{"formula": "beta-Ga₂O₃", "case": "fluorine-indium pair (F(O)–In(Ga)), charge +1, on the Ga site with 6 O at 1.94 to 2.07 Å and the O site with 3 Ga at 1.84 to 1.94 Å, atom: In with 5 O at 2.05 to 2.17 Å and 1 F at 2.23 Å, part of the defect", "xc": "r2SCAN", "In Bader charge q (ground state) [e]": 1.99}
{"formula": "InP", "case": "magnesium-nitrogen pair (Mg(In)–N(P)), in the q = -1 charge state", "xc": "r2SCAN", "average partial charge from Bader analysis of 3 indium atoms 2.8 Å away from the defect center [e]": 0.96, "average partial charge from Bader analysis of 3 phosphorus atoms 3.2 Å away from the defect center [e]": -1.02, "average partial charge from Bader analysis of 6 phosphorus atoms 4.2 Å away from the defect center [e]": -0.84, "average partial charge from Bader analysis of 5 indium atoms 4.4 Å away from the defect center [e]": 0.81, "average partial charge from Bader analysis of 2 phosphorus atoms 5.0 Å away from the defect center [e]": -0.83}
{"formula": "monoclinic HfO2", "sg": "P21/c", "case": "In on Hf's site next to Ti on Hf's site, charge -1, atom: In with 7 O at 2.11 to 2.40 Å, part of the defect", "xc": "r2SCAN", "In Bader charge q (ground state) [e]": 2.01}